[PBE+D3(BJ)] monoclinic Hf3ZrS5Se3 in Pm, no. 6, +1.5% strain applied along the [100] axis: calculated VBM–CBM gap = 0.49 eV